Calculated properties

Calculations on the cesium gallium hydride CsGaH₂ in Cmcm with GGA-PBEsol yield a hole effective mass (harmonic mean over directions) of 0.238 m0, a Voigt–Reuss–Hill shear modulus of 7.27 GPa, a Hill-averaged Young's modulus of 19.37 GPa, a Poisson's ratio (Voigt–Reuss–Hill average) of 0.332 and a longitudinal sound speed in the polycrystalline material of 2.700 km s⁻¹. Calculations on the bismuth rhodium chloride BiRhCl₆ in C2 with PET-MAD-S 1.6+D3(BJ) (machine-learned potential) (remark: without LO-TO splitting) yield an ω_max(Γ) of 317 cm-1. With HSE06, we obtain for the Mg-Sc-Rh-Sn compound MgScRhSn in F-43m a N(E) within ~0.2 eV of E_F of 0.422 states/eV per atom. Calculations on the rubidium magnesium cesium fluoride RbMgCsF₄ in I4mm with LDA yield a mean electronic dielectric constant ε_∞ of 2.308, a long-wavelength refractive index n_∞ averaged over polarisation directions of 1.519 and a n_e − n_o of -0.012. With GGA-PBEsol, we obtain for MgCdF4 in I41md a CBM effective mass of 0.49 m0. With rev-vdW-DF2, we obtain for the strontium copper antimonide SrCu₄Sb₂ in R-3m a N(E) within ~0.2 eV of E_F of 0.282 states/eV per atom. With TM, we obtain for the Zr-Pt-Cu-Zn compound Zr₃PtCu₂Zn₃ in P-62m an average volume per atom of 16.2 A^3/atom. Calculations on As₃SY₄ in Cmmm with PET-OMAD-S (machine-learned potential) yield a Debye temperature Θ_D from the average sound velocity of 350.1 K. Calculations on the lanthanum manganese arsenide LaMnAs in P4/nmm with r2SCAN+D3(BJ) yield a N(E) within ~0.2 eV of E_F of 0.472 states/eV per atom, a spin polarization around the Fermi energy of -49.86 % and a largest atomic spin magnetic moment of 3.907 μB. Calculations on the yttrium iron gallium carbide YFe₂Ga₂C in P4/mmm with optB88-vdW yield an E_form of -0.40 eV per atom. Calculations on the barium osmium bismuth oxide Ba₂OsBiO₆ in R-3 (6 GPa) with HSE06 (remark: not the ground state) yield a largest atomic spin magnetic moment of 1.667 μB. Calculations on the Li-Hf-Zn compound Li₂HfZn₃ in P4/mmm with mBEEF (remark: doubtful: the cell isn't fully relaxed) yield an average volume per atom of 15.3 A^3/atom. With v2-sregTM, we obtain for HfVCSi in Pmn21 a N(E) within ~0.2 eV of E_F of 0.607 states/eV per atom. Calculations on Au2InAlS2Se2 in P1 with r²SCAN (remark: doubtful) yield a hole effective mass (harmonic mean over directions) of 0.808 m0. Calculations on AlB₂InN₄ in Pm with PET-MAD-S 1.6 (machine-learned potential) yield a bulk modulus B of 243 GPa. Calculations on the cesium rubidium scandium fluoride Cs₂RbScF₆ in Fm-3m (using the Cs₂RbAlF₆ cell parameters) with r²SCAN yield a softest optical mode frequency at q = 0 (negative if unstable) of -54.62 cm-1, a mean electronic dielectric constant ε_∞ of 2.329, a long-wavelength refractive index n_∞ averaged over polarisation directions of 1.526 and a n_e − n_o of 0.000.